Computed values

| crystal | space group | system | method | remark | calculated E<sub>gap</sub> [eV] | experiment |
|---|---|---|---|---|---|---|
| tetragonal GdCuGa<sub>3</sub> (100) surface | No. 107 | thickness t = 6.1 Å | HSE06 | - | 0.00 | - |
| NbWAl6 | C2/m | (010) surface, 5.8 Å film | PBEsol | - | 0.00 | - |
| orthorhombic Pd<sub>5</sub>SnTeSe | No. 65 | - | MS-PBEl | - | 0.00 | - |
| TaMoSe4 | Pm | sheet, 3 layers | HSE12s | - | 0.00 | - |
| rhombohedral Na<sub>4</sub>AgCl<sub>5</sub> (11-20) surface | No. 166 | thickness t = 7.9 Å | HSE06 | - | 4.33 | - |
| trigonal Hf<sub>2</sub>SnS<sub>6</sub> | No. 162 | ultrathin sheet, number of layers: 3 | HSE06+D3 | - | 1.61 | - |
| tetragonal BaPd<sub>2</sub>P<sub>4</sub> (100) surface | No. 139 | thickness t = 10.2 Å | HSE06 | - | 0.00 | - |
| tetragonal YPd<sub>7</sub>Si<sub>2</sub> (100) surface | No. 139 | thickness t = 4.0 Å | HSE06 | - | 0.00 | - |
| Co<sub>2</sub>ZnSi | - | (110) slab, ca. 11 Å thick, in the ordered crystal's own setting, outermost Co sites occupied by Ir | HSE06 | - | 0.00 | - |
| tetragonal MgRuGa | No. 107 | - | HSE06 | - | 0.00 | - |
| orthorhombic CsRb<sub>3</sub>Ca<sub>2</sub>H<sub>8</sub> | No. 38 | - | GW (G0W0 from HSE06) | - | 5.95 | - |
| Sr<sub>2</sub>BiI | - | (11-20) slab, ca. 10 Å thick, in the ordered crystal's own setting, outermost Bi sites occupied by P | HSE06 | - | 1.62 | - |
| Ba2ZnBi2 | Ibam | - | LDA | doubtful: the gap is so narrow that the bands may be crossed or inverted | 0.08 | - |
| orthorhombic ordered CdS<sub>0.6</sub>Se<sub>0.4</sub> (100) surface | No. 71 | thickness t = 5.8 Å | HSE06 | - | 0.00 | - |
| orthorhombic Al<sub>2</sub>BAs<sub>3</sub> | No. 44 | - | HSE06 | - | 1.39 | - |
| rhombohedral NaMnCl<sub>3</sub> (10-11) surface | No. 148 | thickness t = 10.8 Å | HSE12s | - | 5.22 | - |
| trigonal CoAg<sub>3</sub>Cu<sub>2</sub> | No. 156 | - | LDA | - | 0.00 | - |
| CoTeI | C2/m | sheet, 3 layers | r²SCAN+rVV10 | - | 0.64 | - |
| Zn2SeTe | Cm | (010) surface, 4.1 Å film | r2SCAN | - | 2.91 | bulk ZnSe0.5Te0.5 (alloy, F-43m): band gap = 2.3 eV |
| tetragonal HfTaMnAu<sub>9</sub> | No. 139 | - | PBEsol+DMFT | - | 0.00 | - |
| rhombohedral YNi<sub>4</sub>Ga<sub>2</sub>Al (10-10) surface | No. 166 | thickness t = 4.6 Å | r2SCAN | - | 0.00 | - |
| orthorhombic ScGa<sub>2</sub>N<sub>3</sub> (010) surface | No. 36 | thickness t = 8.6 Å | HSE06 | - | 3.05 | - |
| cubic RhZnSb (110) surface | No. 216 | thickness t = 12.8 Å | PBEsol | - | 0.00 | - |
| Ca3Bi3As2PSeS2 | P1 | - | HSE06 | - | 1.44 | - |